Within OFR2, NiCo4WSi9 [R3m] is found to have a N(E) within ~0.4 eV of E_F of 0.318 states/eV per atom. A Pd_Ru center in Cu2CoRu [P4/mmm] (substituted fraction x = 1/9) was studied in GGA-PBEsol, where its N(E) within ~0.4 eV of E_F equals 1.144 states/eV per atom, its spin polarisation in the vicinity of the Fermi level equals -34.46 % and its largest on-site spin moment equals 1.745 μ_B. the GaAgMg2S4(100) surface [I-42m] (14.2-Å-thick slab) was studied in LAK (remark: doubtful: it includes the strain energy of another functional's geometry), where its E_surf equals 1.00 J m-2. Within optB88-vdW, a Vac_Si⁰ center (site 2 of 2) in BeMgSi2As4 [I-4] (64-atom host supercell) is found to have a total spin magnetic moment of the cell of 0.001 μ_B and a largest on-site spin moment of 0.000 μ_B. A Mn_Nb center in 2H-NbS2 (substituted fraction x = 1/8) was studied in rVV10, where its largest on-site spin moment equals 1.262 μ_B. A sheet of SiSbSe3 [R-3] (1 layer) was studied in r2SCAN+D3(BJ), where its ionization potential (IP) equals 5.56 eV. Within r2SCAN+rVV10+SOC, a 2D slab of SnTi2Hf2S10 [C2/m] (layer count 1) (remark: doubtful: it includes the strain energy of another functional's geometry) is found to have a formation enthalpy of -1.41 eV/atom. Within r²SCAN, a Bi_Pb center in PbTe3 [P4/nmm] (substituted fraction x = 1/8) is found to have a N(E) within ~0.4 eV of E_F of 0.425 states/eV per atom. Within HSE, the (010) surface of Mo2N3 [Cm] (4.3 Å film) is found to have an electron affinity of 3.63 eV. A neutral Si-on-Ge antisite in SrRhGe2Si [I4mm] (25-atom cell, from the pure elements) was studied in MACE-MPA-0 (machine-learned potential), where its energy of formation equals -0.09 eV. The (100) surface of HfZrN2O [I4mm] (6.0 Å film) was studied in HSE, where its ionization potential (IP) equals 5.25 eV. AgTa [Pm-3m] was studied in HSE03, where its theoretical bandgap energy equals 0.00 eV. Within GGA-PBEsol, the (100) surface of Cd2SeTe [P4/nmm] (8.3 Å film) is found to have a theoretical minimum direct band gap of 0.854 eV. GaCr3N [R-3m] was studied in LDA, where its N(E) within ~0.4 eV of E_F equals 1.105 states/eV per atom. Within HSE12s, a 2D slab of SbSe2 [C2/m] (layer count 1) is found to have a theoretical bandgap energy of 1.66 eV. Within GGA-PBEsol, Al5Ag6 [Cm] is found to have a N(E) within ~0.4 eV of E_F of 0.320 states/eV per atom.